We ran r²SCAN+rVV10 on Cl at the CSL interface of Cu(111) with two graphene layers (area per solute 0.66 nm², commensurate at 12:13 surface cells, twist angle of 16.1°, in-plane strains of -1.5% and -1.5% in the graphene) (remark: the same calculation in r2SCAN missed its lab check; an idealized interface, with no sites tried inside the graphene) and found that its Rice-Wang cohesion enhancement per segregant atom on the graphene fracture face (negative values indicate embrittlement) is 1.27 eV and its change in the work of separation per area (solute on the graphene fracture surface) is 0.31 J/m². When S substituting for Ni at the coincidence interface of Si-terminated NiSi2(111) with Ti-terminated TiN(111) (1 solute per 0.88 nm², 7:12 surface unit cell match, twist angle 10.9°, TiN strain -2.8% and -2.8%) is calculated with r2SCAN (remark: this method missed its lab check; an idealized interface, with no sites tried inside the TiN; the conductor would break within itself first), the change in ideal work of separation per segregant atom, Rice-Wang thermodynamic model, segregant on the TiN fracture surface (negative if embrittling) is -3.10 eV and the segregation-induced change in W_sep per unit area (solute staying on the TiN fracture surface) is -0.56 J/m². We ran r2SCAN on Zn at the Σ11 (113)[1-10] symmetric tilt grain boundary in fcc Rh (one solute atom per 0.84 nm²) (remark: only its sign was checked against measurements) and found that its change in Griffith work of interfacial separation per solute atom (Rice-Wang, negative if embrittling), solute at the energetically preferred site on either fracture surface is -0.54 eV and its W_sep(segregated) − W_sep(clean), solute at the lowest-energy site on either fracture surface is -0.10 J/m². When interstitial N at the coincidence interface of Al-terminated θ-CuAl2(001) with two sheets of graphene (area per solute 1.08 nm², commensurate at 3:20 surface cells, twist angle of 15°, in-plane strains of 3.5% and -0.4% in the graphene) is calculated with RPBE+D4 (remark: the same calculation in r2SCAN missed its lab check; an idealized interface, with no sites tried inside the graphene), the Rice-Wang cohesion enhancement per segregant atom on the graphene fracture face (negative values indicate embrittlement) is 5.36 eV. We ran PBEsol on substitutional W on the Ir site at the Σ3 (111)[1-10] symmetric tilt grain boundary of CsCl-type IrAl (solute coverage of one atom per 0.62 nm²) (remark: not checked against measurements; the fracture surfaces are metastable) and found that its change in Griffith work of interfacial separation per solute atom (Rice-Wang, negative if embrittling), solute at the energetically preferred site on either fracture surface is -1.19 eV. We ran RPBE on W at the Σ19 (116)[1-10] symmetric tilt grain boundary in bcc Mo (one solute atom per 0.61 nm²) (remark: only its sign in r2SCAN was checked against measurements) and found that its change in Griffith work of interfacial separation per solute atom (Rice-Wang, negative if embrittling), solute at the energetically preferred site on either fracture surface is 0.00 eV. When Cl at the coincidence interface of Ir(111) with Ta-terminated WC-type TaN(0001) (one solute atom per 1.02 nm², matched at 16:13 surface cells, rotated by 13.9°, TaN strained by 2.7% and 2.7%) is calculated with RPBE (remark: the same calculation in r2SCAN missed its lab check; an idealized interface, with no sites tried inside the TaN; the conductor would break within itself first), the change in ideal work of separation per segregant atom, Rice-Wang thermodynamic model, segregant on the TaN fracture surface (negative if embrittling) is -6.82 eV. When N at the coincidence interface of Cu(111) with N-terminated WC-type TaN(0001) (one solute atom per 0.66 nm², matched at 4:3 surface cells, rotated by 30°, TaN strained by -0.6% and -0.6%) is calculated with RPBE (remark: the same calculation in r2SCAN missed its lab check; an idealized interface, with no sites tried inside the TaN; the fracture surfaces are metastable), the Rice-Wang change in cleavage work per impurity atom (negative when embrittling), impurity left on the Cu side of the cleaved interface is -0.58 eV. We ran PBEsol on Sb substituting for Si at the (113) twin boundary in C54 TiSi2 (one solute atom per 0.72 nm², with a the shortest axis and c the longest) (remark: not checked against measurements; the fracture surfaces are metastable) and found that its change in Griffith work of interfacial separation per solute atom (Rice-Wang, negative if embrittling), solute at the energetically preferred site on either fracture surface is -1.16 eV. When Cl at the Ir(111)‖3C-SiC(111) coincidence interface, SiC being Si-terminated (1 solute per 0.77 nm², 4:3 surface unit cell match, twist angle 30°, SiC strain 1.9% and 1.9%) is calculated with RPBE (remark: the same calculation in r2SCAN missed its lab check; an idealized interface, with no sites tried inside the SiC; the conductor would break within itself first), the Rice-Wang change in cleavage work per impurity atom (negative when embrittling), impurity left on the Ir side of the cleaved interface is -4.10 eV. We ran r2SCAN on H_i at the Σ5 (310)[001] STGB of CsCl-type NiAl (solute coverage of one atom per 0.78 nm²) (remark: not checked against measurements; the host has moments that may be an artifact) and found that its change in Griffith work of interfacial separation per solute atom (Rice-Wang, negative if embrittling), solute at the energetically preferred site on either fracture surface is -0.74 eV, its W_sep(segregated) − W_sep(clean), solute at the lowest-energy site on either fracture surface is -0.15 J/m² and its E(solute at its most stable site on either fracture surface) − E(solute on an interstitial site in bulk NiAl) is -1.54 eV. When Ti at the hcp Ru (21-31) twin grain boundary (solute coverage of one atom per 0.93 nm²) is calculated with r2SCAN (remark: only its sign was checked against measurements; the host has moments that may be an artifact), the change in Griffith work of interfacial separation per solute atom (Rice-Wang, negative if embrittling), solute at the energetically preferred site on either fracture surface is -0.36 eV and the W_sep(segregated) − W_sep(clean), solute at the lowest-energy site on either fracture surface is -0.06 J/m². We ran r2SCAN on C segregated to the coincidence interface between Ir(111) and Ti(0001) (solute coverage 1 atom per 1.02 nm², 16:13 coincidence cell, 13.9° rotation, Ti strained 2.7% and 2.7%) (remark: this method missed its lab check; an idealized interface, with no sites tried inside the Ti; the interface's composition is only metastable; a lower structure may exist; the conductor would break within itself first) and found that its Rice-Wang change in cleavage work per impurity atom (negative when embrittling), impurity left on the Ir side of the cleaved interface is 0.03 eV and its change in work of separation per unit area (solute on the Ir fracture surface) is 0.00 J/m². We ran RPBE on RuAl(110)/3C-SiC(111) CSL heterointerface (Si-terminated SiC) with interstitial B (1 solute per 1.64 nm², 13:20 surface unit cell match, twist angle 16.1°, SiC strain 0.8% and -1.3%) (remark: the same calculation in r2SCAN missed its lab check; an idealized interface, with no sites tried inside the SiC; a lower, rearranged form isn't counted; includes a transfer of charge that parted faces wouldn't have) and found that its change in ideal work of separation per segregant atom, Rice-Wang thermodynamic model, segregant on the SiC fracture surface (negative if embrittling) is -0.24 eV. We ran RPBE on Cl on the Cu sublattice at the metastable structure of the Σ5 (310)[001] symmetric tilt boundary in θ-CuAl2 (solute coverage of one atom per 0.91 nm²) (remark: not checked against measurements; a lower structure may exist) and found that its change in Griffith work of interfacial separation per solute atom (Rice-Wang, negative if embrittling), solute at the energetically preferred site on either fracture surface is -2.03 eV. We ran r2SCAN on interstitial H at the coincidence interface of Si-terminated CoSi2(111) with Ru(0001) (one solute atom per 0.86 nm², matched at 7:13 surface cells, rotated by 5.2°, Ru strained by 2% and 2%) (remark: this method missed its lab check; an idealized interface, with no sites tried inside the Ru; the conductor would break within itself first) and found that its Rice-Wang change in cleavage work per impurity atom (negative when embrittling), impurity left on the Ru side of the cleaved interface is -0.71 eV and its change in work of separation per unit area (solute on the Ru fracture surface) is -0.13 J/m². We ran r2SCAN on C at the Σ5 (001) twist boundary in face-centred cubic Cu (solute coverage of one atom per 0.64 nm²) (remark: only its sign was checked against measurements) and found that its change in Griffith work of interfacial separation per solute atom (Rice-Wang, negative if embrittling), solute at the energetically preferred site on either fracture surface is -0.30 eV and its W_sep(segregated) − W_sep(clean), solute at the lowest-energy site on either fracture surface is -0.08 J/m². When Cl substituting for Mo at the coincidence interface of tetragonal MoSi2(110) with Si-terminated 3C-SiC(111) (1 solute per 0.71 nm², 4:9 surface unit cell match, twist angle 0.1°, SiC strain -2% and -2.3%) is calculated with RPBE (remark: the same calculation in r2SCAN missed its lab check; an idealized interface, with no sites tried inside the SiC), the change in ideal work of separation per segregant atom, Rice-Wang thermodynamic model, segregant on the MoSi2 fracture surface (negative if embrittling) is -2.72 eV. When substitutional Si on the Al site at the Σ5 (210)[001] symmetric tilt grain boundary in L1₂-ordered Al3Sc (solute coverage of one atom per 1.12 nm²) is calculated with RPBE (remark: not checked against measurements), the change in Griffith work of interfacial separation per solute atom (Rice-Wang, negative if embrittling), solute at the energetically preferred site on either fracture surface is -0.24 eV. When interstitial F at the coincidence interface of Al3Sc(111) with Ru(0001) (one solute atom per 0.87 nm², matched at 3:13 surface cells, rotated by 16.1°, Ru strained by 2.7% and 2.7%) is calculated with PBEsol (remark: the same calculation in r2SCAN missed its lab check; an idealized interface, with no sites tried inside the Ru; the conductor would break within itself first), the change in ideal work of separation per segregant atom, Rice-Wang thermodynamic model, segregant on the Al3Sc fracture surface (negative if embrittling) is -1.64 eV. When Ni at the coincidence interface of Cu(111) with β-Si3N4(0001) (one solute atom per 0.50 nm², matched at 9:1 surface cells, rotated by 0°, Si3N4 strained by -0.3% and -0.3%) is calculated with r2SCAN (remark: this method missed its lab check; an idealized interface, with no sites tried inside the Si3N4; the conductor would break within itself first; the fracture surfaces are metastable; includes a transfer of charge that parted faces wouldn't have), the change in ideal work of separation per segregant atom, Rice-Wang thermodynamic model, segregant on the Si3N4 fracture surface (negative if embrittling) is 0.52 eV and the segregation-induced change in W_sep per unit area (solute staying on the Si3N4 fracture surface) is 0.17 J/m². When Sn at the coincidence interface of Cu(111) with Ti-terminated TiN(111) (one solute atom per 0.66 nm², matched at 4:3 surface cells, rotated by 30°, TiN strained by -2.4% and -2.4%) is calculated with PBEsol (remark: the same calculation in r2SCAN missed its lab check; an idealized interface, with no sites tried inside the TiN; the conductor would break within itself first), the change in ideal work of separation per segregant atom, Rice-Wang thermodynamic model, segregant on the TiN fracture surface (negative if embrittling) is -0.92 eV. When interstitial O at the coincidence interface of Si-terminated CoSi2(111) with bcc Ta(110) (solute coverage 1 atom per 1.22 nm², 5:8 coincidence cell, 24.7° rotation, Ta strained 0.5% and -1.5%) is calculated with RPBE (remark: the same calculation in r2SCAN missed its lab check; an idealized interface, with no sites tried inside the Ta; the conductor would break within itself first), the change in ideal work of separation per segregant atom, Rice-Wang thermodynamic model, segregant on the CoSi2 fracture surface (negative if embrittling) is 0.90 eV. When substitutional B on Si sites at the (011) twin boundary of MnP-type NiSi (solute coverage of one atom per 0.66 nm²) is calculated with RPBE (remark: not checked against measurements), the change in Griffith work of interfacial separation per solute atom (Rice-Wang, negative if embrittling), solute at the energetically preferred site on either fracture surface is -0.61 eV.